First-principles data

| crystal | space group | case | method | remark | base-10 logarithm of the solid solubility of chlorine at 100 °C in atoms per matrix atom | base-10 logarithm of the solid solubility of chlorine at 400 °C in atoms per matrix atom | base-10 logarithm of the solid solubility of chlorine at 800 °C in atoms per matrix atom |
|---|---|---|---|---|---|---|---|
| IrSi | Pnma, #62 | chlorine interstitial (Clᵢ), in equilibrium with HCl and H₂ at 1 bar each, compound phases excluded | PBEsol on rescaled r2SCAN geometries | not checked against measurements; the small cell strains the interstitial, raising its energy | -79.9 | -46.6 | -31.0 |
| Ti2CN | I41/amd | interstitial Cl, Cl takes a site of C and pushes that atom out, under 1 bar each of HCl and H2, if no compound forms | r2SCAN+rVV10 on rescaled r2SCAN geometries | not checked against measurements; the lowest interstitial has a host atom off its site, which may take a high barrier to reach; in the undisturbed crystal it would dissolve less, bind to vacancies much more strongly and perhaps move faster; the small cell strains the interstitial, raising its energy | -106.6 | -61.3 | -40.2 |